DFT results

Crystal	Space group	Functional	Bulk modulus [GPa]
Ti6VGa5 intermetallic	P2/m	r2SCAN meta-GGA	119
pyrochlore Sc2Ge2O7	-	r2SCAN+rVV10	239